Computed values

BEEF-vdW run on InAlGe2 in P4/mmm finished: min. optical phonon freq. at Γ (imag. as negative) = 37.22 cm^-1
MACE-MPA-0 (machine-learned potential) run on ordered Ba0.25Sr0.75Te in P4/mmm, #123 finished: min. optical phonon freq. at Γ (imag. as negative) = 33.98 cm^-1
DFT-PBEsol run on B5N4As in I-4, #82 finished: min. optical phonon freq. at Γ (imag. as negative) = 373.5 cm^-1, average ε∞ = 6.098, mean linear thermal expansivity at 300 K = 2.835 10⁻⁶/K, α⊥c(300 K) = 2.876 10⁻⁶/K, linear thermal expansion coefficient parallel to the c axis at 300 K = 2.755 10⁻⁶/K, Grüneisen γ(300 K) = 0.965
DFT-r2SCAN run on ordered Hg0.2Zn0.8S0.2Te0.8 in I-4, #82 finished: min. optical phonon freq. at Γ (imag. as negative) = 44.74 cm^-1
DFT-PBEsol run on SnCdSb2 in I-42d, #122, +1.2% (100) biaxial strain finished: min. optical phonon freq. at Γ (imag. as negative) = 32.05 cm^-1
HISS run on Cu3S2 in R32, #155 finished: min. optical phonon freq. at Γ (imag. as negative) = 103.3 cm^-1
DFT-PBEsol run on half-Heusler IrTiAs, at 4 GPa finished: min. optical phonon freq. at Γ (imag. as negative) = 213.8 cm^-1
DFT-r2SCAN run on HfZr2 in P6/mmm, -0.5% biaxial strain in the (0001) plane finished: min. optical phonon freq. at Γ (imag. as negative) = 104.2 cm^-1